TaNbN in P-3m1 by mBEEF → density of states N(E) averaged over approximately E$_F$ ± 0.2 eV 0.432 states/eV per atom
VB3 in C2/m by r2SCAN → density of states N(E) averaged over approximately E$_F$ ± 0.2 eV 0.178 states/eV per atom
(010) Ca$_3$Mg$_2$Ga surface in No. 65, 16.1 Å thick by r2SCAN → density of states N(E) averaged over approximately E$_F$ ± 0.2 eV 0.635 states/eV per atom
(010) NbPtGe surface in No. 62, 9.8 Å thick by PBEsol → density of states N(E) averaged over approximately E$_F$ ± 0.2 eV 0.725 states/eV per atom
Ta$_2$Rh$_3$ in No. 43 by r2SCAN+SOC → density of states N(E) averaged over approximately E$_F$ ± 0.2 eV 0.641 states/eV per atom
(100) V$_3$Mo$_4$ surface in No. 139, 7.6 Å thick by r2SCAN → density of states N(E) averaged over approximately E$_F$ ± 0.2 eV 0.904 states/eV per atom
(110) FeNiCu$_2$ surface in No. 99, 7.1 Å thick by rMS-RPBEl → density of states N(E) averaged over approximately E$_F$ ± 0.2 eV 0.669 states/eV per atom, spin polarization near the Fermi level -54.37 %, largest atomic spin magnetic moment 3.089 μ_B
PtPd$_4$ in No. 87 by HSE06 → density of states N(E) averaged over approximately E$_F$ ± 0.2 eV 1.315 states/eV per atom
Zr2NiGe2 in C2/m, (001) surface, 8.5 Å film by PBEsol → density of states N(E) averaged over approximately E$_F$ ± 0.2 eV 0.996 states/eV per atom
(100) Au$_3$InAl surface in No. 11, 10.8 Å thick by r2SCAN-L (remark: doubtful: the cells may differ in a second way, such as a distortion that only some of them made, so their differences needn't come from the stated change) → density of states N(E) averaged over approximately E$_F$ ± 0.2 eV 0.282 states/eV per atom
gold (Au) in No. 225, (11$\bar{2}$0) surface plane, 10.3 Å thick by PBEsol → density of states N(E) averaged over approximately E$_F$ ± 0.2 eV 0.330 states/eV per atom
(010) CrIr$_5$ surface in No. 65, 22.7 Å thick by r2SCAN → density of states N(E) averaged over approximately E$_F$ ± 0.2 eV 0.803 states/eV per atom, spin polarization near the Fermi level 20.12 %, largest atomic spin magnetic moment 2.236 μ_B